Computed values

Within DFT (r2SCAN), Ca on Hf's site next to interstitial H in monoclinic HfO2 [P21/c] (charge -1) (remark: such values missed their lab check, which had only other elements) is found to have an initial-state shift in Hf 4f core-electron binding energy (ΔCEBE) from its perfect-crystal value, for a single atom 3.0 Å from the defect center of -0.32 eV, an initial-state shift in Hf 4f core-electron binding energy (ΔCEBE) from its perfect-crystal value, for a single atom 3.1 Å from the defect center of -0.02 eV, an initial-state shift in Hf 4f core-electron binding energy (ΔCEBE) from its perfect-crystal value, for a single atom 3.3 Å from the defect center of -0.16 eV, an initial-state shift in Hf 4f core-electron binding energy (ΔCEBE) from its perfect-crystal value, for a single atom 3.7 Å from the defect center of -0.38 eV and an initial-state shift in Hf 4f core-electron binding energy (ΔCEBE) from its perfect-crystal value, for a single atom 3.8 Å from the defect center of -0.11 eV.